- ordered Ge₀.₅Si₀.₅ (space group Pmma, #51): r2SCAN shifted to the HSE06 gap RI at 589 nm (along a) 4.26, refractive index nb at 589 nm 4.10, c-axis refractive index at 589 nm 4.14
- NiPdTe₄ (space group P2/m, #10): r2SCAN+rVV10 N(EF) 0.48 per eV per atom
- Sr2Al7 (space group P-3m1): r2SCAN first-neighbor distance r(Al–Al) 2.69 Å, distance between the nearest strontium and aluminum atoms 3.29 Å
- Ca(OH)I·4H2O (space group P-1): r2SCAN+rVV10 mean net atomic charge of Ca from Bader analysis 1.67 e, mean net atomic charge of O from Bader analysis -1.29 e, mean net atomic charge of H from Bader analysis 0.61 e, mean net atomic charge of I from Bader analysis -0.71 e